DFT results

1. hexagonal lanthanum(III) oxide, complex of strontium at the lanthanum position and a vacant oxygen site (SrLa–VO), charge 0, spin 1/2, on the O site with 6 La at a mean 2.73 Å, about Cs symmetry, nucleus: La with 7 O at 2.36 to 2.72 Å, 6.18 Å from the atom with the most spin: r2SCAN on HSE06 geometries (remark: the isotropic part lacks core polarization) isotropic ¹³⁹La hyperfine coupling a 11.3 MHz, axial ¹³⁹La hyperfine coupling b (A∥ = a + 2b) 0.19 MHz